The etch step (*Ge)(*GeH)2GeH + MeOH(g) → (*Ge)(*GeH)2Ge(OCH3) + H2(g) (MeOH replacing H) on Ge(110), with one H on each top Ge atom (1.36 nm² cell) was studied in r²SCAN+rVV10 (remark: its k-points omit Γ, so the gap may be too wide), where its lowest unoccupied level of the slab (after the step, with any gaseous product gone, relative to vacuum) equals -2.71 eV.
Within PBEsol on rescaled r²SCAN geometries, a free-standing [2$\bar{1}$$\bar{1}$0] nanowire (d = 0.48 nm) of hexagonal niobium disilicide (space group P6$_2$22) (longitudinal transport at 300 K, one 6-atom Nb$_2$Si$_4$ unit per period) (remark: not checked against measurements; partly reconstructed from the ideal cut; gapped, so only thermal carriers conduct and the value is very unsure) is found to have a ballistic conductance of 0.214 G₀, a ballistic conductance per cross-sectional area of 0.0915 ×10¹⁵ S/m², a ratio to the bulk's ballistic conductance per area of 0.254 and a ratio to the bulk's conductivity (at the same constant relaxation time) of 0.180.
Within PBE0-D3(BJ)/SMD//B3LYP-D4, the cleavage of the Si–O bond by H$_3$PO$_4$ in water for the SiF$_3$-OSiH$_3$ cluster model of SiO$_2$ (3 additional explicit water molecules, 1 M etchant, associative mechanism) (remark: this method missed its lab check) is found to have a Gibbs energy barrier at 25 °C (largest rise from the reactants or any minimum reached first) of 52.0 kJ/mol and a log10 of the Eyring rate per bond in s⁻¹ (25 °C, 1 mol/L of etchant) of 3.7.
CH3N adsorbed on Si-terminated CoSi2(111) precovered with 13.5 Si per nm² (1.12 nm² cell) was studied in rev-vdW-DF2 (remark: the surface itself rearranges), where its shortest bond from adsorbate N to surface Si equals 1.91 Å, its C-H bond length within the adsorbate equals 1.10 Å and its C-N bond length within the adsorbate equals 1.49 Å.
Within ωB97M-V//ωB97X-D3(BJ), the gas-phase dissociation Cu(acac)(OH2) → Cu(OH2) + acac (acac: acetylacetonato) (remark: not checked against measurements) is found to have a bond dissociation energy at 0 K of 3.89 eV.
Within HSE06 on r²SCAN geometries, a Zn atom (neighbours O at 1.96, 1.96 and 2.01 Å; nearest metal Zn at 2.65 Å; 1.84 Å from the defect) with the most spin in its sphere at an O vacancy (charge +1; the missing O was bonded to 3 In and 1 Zn; nearest metals Zn at 1.8 Å, In at 2.1 Å, In at 2.2 Å, In at 2.8 Å and Zn at 3.0 Å) in amorphous phase of In-Ga-Zn-O with 5:1:3 cation stoichiometry (remark: a learned potential made the glass; it may ionize in a larger cell; this form is never the stable one in HSE06) is found to have a net s spin on the atom (in its PAW sphere) of 0.057 electrons, a net p spin on the atom (in its PAW sphere) of 0.042 electrons and a net d spin on the atom (in its PAW sphere) of 0.003 electrons.
Within r2SCAN, Zn at the Ru(0001)/TiN(111) coincidence interface with Ti-terminated TiN (solute coverage 1 atom per 1.01 nm², 16:13 coincidence cell, 13.9° rotation, TiN strained 0.3% and 0.3%) (remark: not checked against measurements; an idealized interface, with no sites tried inside the TiN; the conductor would break within itself first) is found to have a free-surface segregation energy from a substitutional site in bulk Ru (negative if bound) (solute on the Ru fracture surface) of -1.26 eV.
Within ωB97M-V//ωB97X-D3(BJ), gaseous Mg(NCO) (name: (isocyanato)magnesium) (remark: not checked against measurements) is found to have an adiabatic electron affinity of 1.69 eV.